Computed values

VZnAgO4 [I-4] / HSE06 / atomic volume 16 Å^3/atom